Simulation summary

1. unsupported 6-cation-layer HfO2 (111) slab cleaved from the monoclinic P21/c phase, unpassivated, 49 Å² surface cell containing 2 Al_Hf and 1 oxygen vacancy, dopants mid-slab: r2SCAN+rVV10 (remark: not checked against measurements) E_sol(Al) w.r.t. α-Al₂O₃ and monoclinic HfO2 1.639 eV per Al, absolute value of the change in the vacuum potential jump on dopant incorporation 0.48 eV
2. antipolar Pbca ZrO2 (001) slab in vacuum (6 cation layers), 10.1 × 5.3 × 5.1 Å cell setting, bare surfaces, 2 Zr replaced by Al in the 2nd cation layer and 1 O removed from the slab per 53 Å² cell: r2SCAN+rVV10 (remark: not checked against measurements; includes a lasting rearrangement of the host) E_sol(Al) w.r.t. α-Al₂O₃ and monoclinic ZrO2 0.671 eV per Al, change in vacuum-level offset upon doping (face nearer the dopants minus far face) 1.09 eV